transition-state theory on r²SCAN+rVV10 gives the etch step (*Si)SiBr3 + Br2(g) → *SiBr + SiBr4(g) (Br2 breaking the last Si-Si back bond) on Si(111), with one H on each top Si atom (1.15 nm² cell) (remark: this method missed its lab check on barriers; a lower path may exist) a log10 of the rate of passing over the activation barrier in s⁻¹ per available site, gas reactant at 1 Torr, 25 °C of -17.0, a log10 of the rate of passing over the activation barrier in s⁻¹ per available site, gas reactant at 1 Torr, 250 °C of -8.9, a log10 of the rate of passing over the activation barrier in s⁻¹ per available site, gas reactant at 1 Torr, 600 °C of -4.4, a common logarithm of the elementary-step rate constant in s⁻¹ at 25 °C, referenced to the adsorbed state of -11.8, a common logarithm of the elementary-step rate constant in s⁻¹ at 250 °C, referenced to the adsorbed state of -1.5 and a common logarithm of the elementary-step rate constant in s⁻¹ at 600 °C, referenced to the adsorbed state of 4.0.

transition-state theory on r²SCAN+rVV10 gives the reaction O-InMe2* + H2O → O-InMe(OH)* + CH4 (co-reactant's ligand exchange; following O-H* + InMe3 → O-InMe2* + CH4; the grafted In is bonded to one O and one OH of the surface) on alpha-cristobalite SiO2 (101) surface, single silanol coverage 4.9 /nm² (1.63 nm² cell) (remark: this method missed its lab check on barriers) a log10 of the gas-surface reaction rate in s⁻¹ per free site at a reactant gas pressure of 1 Torr and 100 °C of -1.3, a log10 of the gas-surface reaction rate in s⁻¹ per free site at a reactant gas pressure of 1 Torr and 200 °C of -0.6, a log10 of the gas-surface reaction rate in s⁻¹ per free site at a reactant gas pressure of 1 Torr and 300 °C of -0.1, a log10 of the gas-surface reaction rate in s⁻¹ per free site at a reactant gas pressure of 1 Torr and 400 °C of 0.2, a log k (base 10, s⁻¹) referenced to the adsorbed state, T = 100 °C of 0.0 and a log k (base 10, s⁻¹) referenced to the adsorbed state, T = 200 °C of 2.9.